Calculated properties

Crystal & Space group & System & Functional & Specific surface energy [J/m^2] \\
\hline
orthorhombic Ti2CaO5 & Pmmn & (111) facet & r2SCAN meta-GGA & 0.96 \\
Zr3Mn2Ga6 & Pmmn & (010) surface & r2SCAN meta-GGA & 1.60 \\
orthorhombic Al4GaAs5 & Imm2 & (100) facet & r2SCAN meta-GGA & 0.83 \\
CsCl-type CuY & - & (111) facet & r2SCAN+rVV10 & 1.46 \\
orthorhombic FeV2Si & Ama2 & (113) facet & r2SCAN meta-GGA & 2.54 \\
tetragonal TaHf4ScGe4 & P4/m & (210) facet & r2SCAN meta-GGA & 1.87 \\
monoclinic NiHf3Ge3 & C2/m & (001) facet, treated as non-magnetic & GGA-PBEsol & 1.68 \\
K2Nb5O9 & P4/mmm & (001) surface & r2SCAN meta-GGA & 0.95 \\